Computed values

crystal	functional	result
protonolysis reaction In(CH3O)2F(g) + CH3OH(g) → In(CH3O)3(g) + HF(g)	ωB97M-V//ωB97X-D3(BJ)	reaction enthalpy at 298 K 37.5 kJ/mol; Gibbs energy of reaction at 100 °C and 1 bar 46.0 kJ/mol; Gibbs energy of reaction at 200 °C and 1 bar 48.8 kJ/mol; Gibbs energy of reaction at 300 °C and 1 bar 51.5 kJ/mol; Gibbs energy of reaction at 400 °C and 1 bar 54.3 kJ/mol
protonolysis reaction SiHCl2OH(g) + H2O(g) → SiHCl(OH)2(g) + HCl(g)	CCSD(T)//ωB97X-D3(BJ)	reaction enthalpy at 298 K -17.4 kJ/mol